formula	functional	remark	distance to the nearest Cu atom (at the easiest hop's saddle) [Å]	height above the clean surface's outermost atom (at the easiest hop's saddle) [Å]	Bader charge (at the easiest hop's saddle) [e]	magnitude of its Hirshfeld spin moment (at the easiest hop's saddle) [μB]
single copper adatom on copper (111) with bismuth on a quarter of the top-layer lattice sites	r²SCAN+rVV10	the added element's arrangement is assumed	2.25	1.02	0.07	0.00